amorphous InGaZnO4 of low density (5.53 g/cm³), Zn atom (bonded to 4 O; 3.97 Å from the defect) at an O vacancy (charge 0; the missing O was bonded to 2 In and 1 Ga; nearest metals Ga at 1.8 Å, In at 1.8 Å, In at 2.7 Å, Ga at 2.9 Å and Zn at 3.3 Å) | r²SCAN (remark: such values missed their lab check; a learned potential made the glass) | ⁶⁷Zn quadrupole coupling constant (C_Q): -27.5 MHz | asymmetry parameter of the nuclear quadrupole interaction: 0.38